First-principles data

Calculations on the (110) surface of Zr4PtCu (space group P4/mmm) (7.0 Å film) with r2SCAN meta-GGA yield a ⟨d_NN⟩ of 2.761 Å, a film thickness (nucleus to nucleus) of 4.631 Å and a minimum interatomic distance of 2.708 Å.